Simulation summary

formula	space group	system	functional	mean radial shift ⟨Δr⟩ of the defect's first neighbours (negative if inward) [Å]	largest atomic shift in the host crystal [Å]
tetragonal Y2RuIr3Ga4	P-4m2, tetragonal	Ir_Ga⁰ (site 1 of 3), 30 atoms per supercell	DFT (r2SCAN)	0.057	0.064